First-principles data

LuAu4 (space group I4/m) / DFT-r2SCAN / states at the Fermi level 0.27 per eV per atom
ZnNiMnF6 (space group P-31c) / r2SCAN+U / electrons per atom (filled shells, Zn 3d) 10 / band centre from the valence band top (filled shells, Zn 3d) -4.36 eV / electrons per atom (filled shells, Ni 3d) 8.2 / band centre from the valence band top (filled shells, Ni 3d) -2.76 eV / electrons per atom (filled shells, Mn 3d) 5.1 / band centre from the valence band top (filled shells, Mn 3d) -1.57 eV
Y4RuCd (space group F-43m) / DFT-r2SCAN / mean Bader basin volume (Y) 21.5 Å³ / mean Bader basin volume (Ru) 36.3 Å³ / mean Bader basin volume (Cd) 34.8 Å³
Sr2PtAg3Sn4 (space group P-4m2) / DFT-r2SCAN / volume 25.0 Å³/atom
Ca2CuIrO6 (space group P-1) / DFT-r2SCAN / cohesive energy with spin-orbit coupling 4.96 eV/atom
GdScO2 (space group R-3m) / DFT-r2SCAN / mean Bader basin volume (Gd) 15.1 Å³ / mean Bader basin volume (Sc) 24.1 Å³ / mean Bader basin volume (O) 15.2 Å³
MnIn(BF4)2 (space group P-3m1) / r2SCAN+U / largest spin moment within a sphere 4.21 μB
CeAsO3 (space group P21/c) / r2SCAN+U / nearest neighbours (As–O) 1.74 Å / nearest neighbours (Ce–O) 2.38 Å